Relaxed structures from a DFT study of interstitial H next to interstitial O in HfO2 (Pca21); at a 3-fold site of O

They can include metastable forms, forms that only their symmetry keeps from distorting, and reference structures, such as a clean host or a free molecule. Many lattices were held, and may come from another functional. Learned potentials proposed many of the starting structures, and made any amorphous part.

A supercell with the defect (1 H, 32 Hf and 65 O atoms, charge -1), relaxed in r2SCAN:
98
Lattice="10.4922 0 0 0 5.0301 10.1176 5.2461 -10.0602 0" pbc="T T T"
Hf 5.432 -8.91 0.021
Hf 8.031 -6.209 0.036
Hf 5.434 -3.825 0.011
Hf 8.069 -1.143 0.012
O 11.895 -5.289 1.209
O 4.023 -4.852 1.229
O 6.645 -5.197 1.273
O 9.274 -4.829 1.251
O 1.462 -0.226 1.275
O 6.659 -0.197 1.281
O 4.04 0.196 1.26
O 9.316 0.18 1.283
O 11.169 -2.917 1.645
O 3.44 -2.246 1.64
O 5.974 -7.854 1.772
O 11.164 -7.914 1.849
O 13.809 -7.189 1.822
O 5.967 -2.852 1.844
O 8.548 -7.15 1.88
O 8.594 -2.155 1.865
Hf 12.943 -3.933 2.382
Hf 5.077 -6.2 2.498
Hf 10.316 -6.192 2.524
Hf 7.719 -3.852 2.529
Hf 5.079 -1.142 2.527
Hf 7.693 1.181 2.54
Hf 10.397 -1.234 2.594
Hf 2.431 1.193 2.588
H 2.404 -1.656 2.711
O 12.409 -2.064 3.463
O 3.825 -4.792 3.742
O 0.984 0.133 3.691
O 6.459 -5.225 3.786
O 11.715 -5.066 3.758
O 9.096 -4.831 3.796
O 6.419 -0.18 3.811
O 3.779 0.141 3.802
O 8.985 0.153 3.816
O 12.389 -7.85 4.345
O 15.008 -7.159 4.309
O 7.168 -7.849 4.404
O 9.808 -7.178 4.354
O 7.196 -2.884 4.369
O 4.561 -2.187 4.378
O 9.893 -2.164 4.449
Hf 13.266 -6.14 5.036
Hf 5.421 -3.887 5.049
Hf 8.041 -6.183 5.052
Hf 8.021 -1.176 5.077
Hf 5.385 1.167 5.064
Hf 10.58 1.228 5.088
Hf 10.66 -3.883 5.203
Hf 2.832 -1.343 5.242
O 12.607 -3.244 5.476
O 11.799 -5.42 6.344
O 6.638 -5.242 6.324
O 14.529 -4.874 6.306
O 9.229 -4.848 6.338
O 11.847 -0.268 6.279
O 6.65 -0.205 6.326
O 4.03 0.148 6.318
O 9.242 0.188 6.338
O 8.579 2.845 6.827
O 5.92 -2.884 6.881
O 8.524 -2.155 6.903
O 0.698 2.136 6.912
O 5.912 2.082 6.922
O 3.328 2.84 6.865
O 10.97 -3.033 7.23
O 3.334 -2.056 7.204
Hf 12.888 -3.858 7.526
Hf 10.316 -6.235 7.595
Hf 15.557 -6.204 7.588
Hf 7.681 -3.865 7.591
Hf 5.134 -1.157 7.645
Hf 10.282 -1.189 7.622
Hf 2.454 1.133 7.55
Hf 7.698 1.182 7.588
O 6.472 -5.237 8.849
O 9.097 -4.832 8.843
O 14.351 -4.822 8.832
O 11.743 -0.23 8.811
O 3.883 0.23 8.848
O 9.083 0.173 8.846
O 11.744 -5.257 8.861
O 6.497 -0.177 8.884
O 7.194 -2.88 9.4
O 1.942 2.145 9.352
O 7.196 2.171 9.429
O 4.578 2.879 9.388
O 9.773 2.853 9.368
O 12.453 -2.92 9.48
O 4.633 -2.13 9.501
O 9.798 -2.119 9.513
Hf 10.661 1.152 10.044
Hf 10.68 -3.858 10.096
Hf 13.324 -1.213 10.056
Hf 2.813 3.857 10.068

A supercell with the defect (1 H, 32 Hf and 65 O atoms, charge -1), relaxed in HSE06:
98
Lattice="10.4922 0 0 0 5.0301 10.1176 5.2461 -10.0602 0" pbc="T T T"
Hf 5.433 -8.907 0.027
Hf 8.032 -6.213 0.043
Hf 5.434 -3.823 0.018
Hf 8.067 -1.145 0.016
O 11.909 -5.274 1.214
O 4.031 -4.857 1.238
O 6.656 -5.187 1.278
O 9.286 -4.839 1.254
O 1.476 -0.213 1.273
O 6.674 -0.185 1.286
O 4.058 0.184 1.26
O 9.328 0.169 1.281
O 11.18 -2.905 1.639
O 3.439 -2.25 1.639
O 11.174 -7.9 1.836
O 5.984 -7.84 1.756
O 13.817 -7.2 1.813
O 5.973 -2.841 1.831
O 8.6 -2.168 1.849
O 8.557 -7.162 1.867
Hf 12.945 -3.927 2.394
Hf 5.077 -6.203 2.505
Hf 10.314 -6.194 2.532
Hf 7.717 -3.848 2.534
Hf 5.079 -1.144 2.533
Hf 10.39 -1.235 2.596
Hf 2.426 1.197 2.596
Hf 7.69 1.186 2.55
H 2.396 -1.639 2.72
O 12.407 -2.049 3.467
O 3.813 -4.808 3.745
O 0.952 0.157 3.669
O 6.446 -5.216 3.79
O 11.703 -5.058 3.761
O 9.079 -4.846 3.796
O 6.399 -0.167 3.816
O 3.761 0.13 3.804
O 8.963 0.137 3.818
O 12.379 -7.841 4.336
O 9.799 -7.19 4.343
O 14.998 -7.173 4.299
O 7.159 -7.838 4.39
O 7.188 -2.874 4.355
O 4.556 -2.202 4.366
O 9.886 -2.177 4.434
Hf 13.267 -6.146 5.045
Hf 8.041 -6.189 5.059
Hf 5.424 -3.887 5.057
Hf 8.018 -1.181 5.087
Hf 5.384 1.172 5.075
Hf 10.579 1.229 5.092
Hf 10.663 -3.879 5.212
Hf 2.847 -1.354 5.251
O 12.605 -3.246 5.474
O 6.65 -5.233 6.327
O 9.241 -4.859 6.341
O 14.539 -4.885 6.306
O 11.865 -0.259 6.273
O 6.663 -0.197 6.332
O 4.046 0.135 6.324
O 9.253 0.178 6.341
O 11.806 -5.416 6.353
O 8.589 2.833 6.816
O 5.933 -2.876 6.869
O 8.535 -2.166 6.892
O 0.709 2.146 6.9
O 5.923 2.091 6.914
O 3.341 2.826 6.851
O 10.977 -3.022 7.216
O 3.353 -2.074 7.186
Hf 12.885 -3.855 7.526
Hf 10.319 -6.238 7.601
Hf 15.558 -6.208 7.595
Hf 7.684 -3.864 7.597
Hf 10.282 -1.19 7.63
Hf 2.455 1.135 7.556
Hf 7.7 1.184 7.596
Hf 5.137 -1.164 7.656
O 9.088 -4.843 8.846
O 14.339 -4.836 8.832
O 11.732 -0.219 8.812
O 6.463 -5.227 8.851
O 11.732 -5.247 8.868
O 6.488 -0.167 8.89
O 3.871 0.215 8.852
O 9.074 0.164 8.85
O 1.934 2.155 9.34
O 7.185 -2.867 9.385
O 7.187 2.181 9.418
O 9.766 2.842 9.357
O 4.569 2.866 9.378
O 12.445 -2.906 9.463
O 4.623 -2.14 9.492
O 9.789 -2.13 9.499
Hf 10.682 -3.854 10.104
Hf 13.323 -1.217 10.068
Hf 10.662 1.157 10.054
Hf 2.813 3.852 10.076

A supercell with the defect (1 H, 32 Hf and 65 O atoms, charge -1), relaxed in PBEsol:
98
Lattice="10.4922 0 0 0 5.0301 10.1176 5.2461 -10.0602 0" pbc="T T T"
Hf 5.431 -8.911 0.021
Hf 8.031 -6.21 0.034
Hf 5.437 -3.827 0.006
Hf 8.071 -1.142 0.013
O 11.889 -5.296 1.211
O 4.018 -4.845 1.232
O 6.643 -5.198 1.277
O 9.272 -4.828 1.255
O 1.46 -0.225 1.28
O 6.659 -0.197 1.285
O 4.038 0.199 1.264
O 9.316 0.181 1.29
O 11.17 -2.922 1.643
O 3.432 -2.236 1.651
O 5.973 -7.856 1.773
O 11.165 -7.917 1.847
O 13.809 -7.185 1.818
O 5.965 -2.852 1.84
O 8.546 -7.149 1.879
O 8.596 -2.153 1.864
Hf 12.935 -3.942 2.384
Hf 5.076 -6.197 2.495
Hf 10.313 -6.193 2.522
Hf 7.717 -3.851 2.527
Hf 5.082 -1.138 2.527
Hf 7.695 1.182 2.539
Hf 10.405 -1.237 2.596
Hf 2.431 1.19 2.587
H 2.435 -1.685 2.685
O 12.4 -2.067 3.46
O 3.826 -4.79 3.745
O 0.993 0.129 3.701
O 6.46 -5.226 3.79
O 11.714 -5.07 3.762
O 9.097 -4.827 3.8
O 6.427 -0.182 3.816
O 3.787 0.146 3.807
O 8.992 0.16 3.822
O 12.388 -7.849 4.342
O 15.007 -7.154 4.306
O 7.165 -7.85 4.404
O 9.806 -7.175 4.352
O 7.195 -2.885 4.366
O 4.56 -2.183 4.374
O 9.891 -2.162 4.45
Hf 8.041 -6.181 5.05
Hf 13.266 -6.136 5.034
Hf 5.421 -3.886 5.046
Hf 8.023 -1.174 5.074
Hf 5.386 1.167 5.06
Hf 10.577 1.231 5.087
Hf 10.658 -3.882 5.204
Hf 2.829 -1.342 5.237
O 12.607 -3.247 5.477
O 11.799 -5.421 6.35
O 6.636 -5.243 6.328
O 14.527 -4.87 6.31
O 9.228 -4.848 6.343
O 11.844 -0.268 6.286
O 6.649 -0.204 6.328
O 4.028 0.15 6.321
O 9.24 0.189 6.343
O 8.579 2.846 6.822
O 5.92 -2.884 6.878
O 8.524 -2.154 6.9
O 0.698 2.136 6.913
O 5.91 2.081 6.921
O 3.327 2.841 6.864
O 10.967 -3.036 7.228
O 3.333 -2.057 7.199
Hf 12.885 -3.86 7.526
Hf 2.452 1.131 7.547
Hf 10.313 -6.235 7.595
Hf 15.555 -6.204 7.587
Hf 7.678 -3.865 7.589
Hf 5.132 -1.155 7.64
Hf 10.281 -1.188 7.621
Hf 7.697 1.182 7.585
O 9.097 -4.83 8.848
O 14.351 -4.821 8.838
O 11.745 -0.231 8.815
O 9.082 0.172 8.849
O 11.744 -5.259 8.866
O 6.472 -5.238 8.854
O 6.499 -0.179 8.887
O 3.884 0.232 8.85
O 7.193 -2.882 9.399
O 1.942 2.143 9.353
O 7.196 2.17 9.426
O 4.575 2.881 9.393
O 9.772 2.853 9.366
O 12.452 -2.919 9.474
O 4.633 -2.129 9.497
O 9.798 -2.117 9.512
Hf 10.662 1.149 10.04
Hf 10.681 -3.859 10.094
Hf 13.326 -1.211 10.053
Hf 2.811 3.86 10.067

A supercell with the defect (1 H, 32 Hf and 65 O atoms, charge -1), relaxed in RPBE:
98
Lattice="10.4922 0 0 0 5.0301 10.1176 5.2461 -10.0602 0" pbc="T T T"
Hf 5.43 -8.913 0.012
Hf 8.031 -6.206 0.025
Hf 5.435 -3.827 0.001
Hf 8.07 -1.141 0.005
O 11.875 -5.315 1.199
O 4.012 -4.849 1.215
O 9.256 -4.814 1.244
O 6.631 -5.214 1.266
O 1.442 -0.245 1.279
O 6.637 -0.215 1.27
O 4.015 0.212 1.256
O 9.3 0.194 1.281
O 3.445 -2.246 1.633
O 11.147 -2.939 1.657
O 5.955 -7.882 1.802
O 13.792 -7.17 1.841
O 11.144 -7.94 1.875
O 8.529 -7.131 1.903
O 5.956 -2.872 1.867
O 8.581 -2.132 1.893
Hf 12.938 -3.947 2.365
Hf 5.078 -6.198 2.49
Hf 10.316 -6.191 2.515
Hf 7.72 -3.854 2.521
Hf 5.079 -1.141 2.52
Hf 7.695 1.176 2.525
Hf 10.404 -1.231 2.59
Hf 2.437 1.188 2.577
H 2.421 -1.684 2.684
O 12.419 -2.092 3.446
O 3.839 -4.768 3.734
O 1.044 0.087 3.736
O 6.475 -5.236 3.779
O 11.73 -5.081 3.752
O 9.119 -4.807 3.791
O 6.451 -0.201 3.801
O 3.81 0.164 3.795
O 9.022 0.178 3.808
O 15.026 -7.134 4.33
O 12.407 -7.869 4.359
O 9.825 -7.155 4.375
O 7.211 -2.902 4.394
O 4.569 -2.158 4.402
O 1.937 2.193 4.426
O 9.907 -2.141 4.474
Hf 8.041 -6.175 5.04
Hf 13.266 -6.135 5.024
Hf 5.416 -3.881 5.039
Hf 5.39 1.163 5.045
Hf 8.028 -1.169 5.062
Hf 10.584 1.228 5.081
Hf 10.66 -3.883 5.193
Hf 2.803 -1.319 5.223
O 12.611 -3.236 5.476
O 11.789 -5.426 6.331
O 6.622 -5.253 6.318
O 14.516 -4.858 6.304
O 9.213 -4.829 6.33
O 11.82 -0.278 6.293
O 6.632 -0.216 6.312
O 4.006 0.171 6.304
O 9.224 0.204 6.33
O 8.561 2.865 6.844
O 5.894 -2.9 6.905
O 8.504 -2.132 6.923
O 5.893 2.068 6.935
O 11.17 2.119 6.933
O 3.304 2.866 6.887
O 3.295 -2.02 7.234
O 10.955 -3.053 7.253
Hf 12.892 -3.856 7.525
Hf 2.453 1.134 7.544
Hf 10.311 -6.231 7.584
Hf 15.554 -6.201 7.579
Hf 7.675 -3.864 7.582
Hf 10.283 -1.188 7.613
Hf 5.125 -1.148 7.627
Hf 7.694 1.181 7.576
O 6.482 -5.25 8.846
O 11.761 -5.275 8.85
O 9.108 -4.817 8.837
O 14.366 -4.804 8.83
O 11.758 -0.246 8.81
O 9.093 0.184 8.836
O 3.9 0.254 8.84
O 6.509 -0.193 8.873
O 7.212 -2.903 9.428
O 1.953 2.129 9.372
O 7.213 2.151 9.45
O 4.596 2.901 9.401
O 9.785 2.871 9.384
O 12.471 -2.947 9.512
O 4.651 -2.113 9.514
O 9.818 -2.098 9.539
Hf 13.326 -1.212 10.039
Hf 10.659 1.148 10.032
Hf 10.676 -3.864 10.085
Hf 2.813 3.861 10.058
